Simulation summary

r2SCAN+rVV10 with HSE06 band edges predicts that the Pmc21 ScAlN2(010) [wurtzite (10-10)]/P42/nmc ZrO2(001) heterojunction has a valence offset (film less substrate) of 2.39 eV and a conduction offset (film less substrate) of 0.90 eV. r2SCAN+rVV10 predicts that In(101) on SnO2(101) (rutile structure) has a spacing of 2.12 Å. r2SCAN+rVV10 gives P63/mmc ZrNi3(10-10) on Pnma GeS(100) (remark: this method failed a lab check: work of separation) a work of separation of 2.20 J/m². r2SCAN predicts that oxygen on an interstitial interface site of a TiN(111) film on Si(111) (1.95×10¹⁴ per cm²) (remark: another sort of site lies lower; a lone dopant may differ; an idealized interface; this method failed its lab check) has an electron barrier of 0.33 eV and a hole barrier of 0.45 eV. r2SCAN+rVV10 with HSE06 band edges predicts that Pd(001) on a tetragonal zirconia-structured HfO2(101) substrate has an electron barrier of 2.92 eV. r2SCAN+rVV10 with HSE06 band edges gives C2/m NiPS3(001) on C2/c Nb2O5(100) a valence offset (film less substrate) of 1.94 eV and a conduction offset (film less substrate) of 0.82 eV. r2SCAN gives Er3Si5 on top of In2AsP(110) an interface energy of 0.10 J/m². r2SCAN+rVV10 with HSE06 band edges predicts that a P4/nmm TaMoN(001)/P63mc CdSe(10-10) stack (remark: this method failed a lab check: a barrier's change between two metals on one substrate) has an electron barrier of -0.11 eV and a hole barrier of 1.57 eV. r2SCAN gives N substituting for Si at the type-A NiSi2(111)/Si(111) interface (1.95×10¹⁴ per cm²) (remark: another sort of site lies lower; an idealized interface; this method failed its lab check) an energy relative to the main interface site (as an interstitial, in the interior of Si) of 0.49 eV, an energy relative to the main interface site (in place of Si, in the interior of Si) of 0.74 eV, an energy relative to the main interface site (in place of Si, in the sixth atomic layer of Si) of 0.73 eV, an energy relative to the main interface site (in place of Si, in the third atomic layer of Si) of 0.75 eV, an energy relative to the main interface site (in place of Si, in the second atomic layer of Si) of 0.00 eV and an energy relative to the main interface site (in place of Si, in the first atomic layer of Si) of 0.72 eV. r2SCAN+rVV10 gives an I-42d AgAlS2(110)/I4/mcm BaTe2(101) junction a work of separation of 0.62 J/m², a shortest distance across of 2.60 Å and an interface dipole of 1.20 eV. r2SCAN+rVV10 predicts that a Pm-3n Nb3Sn(110)/F-43m GaP(110) junction (remark: this method failed a lab check: work of separation) has a work of separation of 3.85 J/m². r2SCAN+rVV10 with HSE06 band edges predicts that Sb(0001) on a PbWO4(101) substrate has an electron barrier of 2.37 eV. r2SCAN with hybrid band edges predicts that 4H-SiC with a Mg0.8Si0.2O0.87N0.22 overlayer (remark: a learned potential made the glass) has a hole barrier of 1.279 eV. r2SCAN+rVV10 with HSE06 band edges predicts that the I4/mmm Ba2PbO4(001)/P63mc BeO(10-10) heterojunction has a valence offset (film less substrate) of 0.82 eV and a conduction offset (film less substrate) of -6.36 eV. r2SCAN with HSE06 band edges predicts that Ta3Sn on top of 4H-SiC(0001) (remark: this method failed its lab check) has an electron barrier of 0.78 eV and a hole barrier of 2.36 eV. r2SCAN+rVV10 predicts that a Pm-3m ThTe(110)/P63/mcm Ti5Si3(10-11) junction has a work of separation of 2.29 J/m², a shortest distance across of 2.72 Å and a contact potential of -0.97 eV.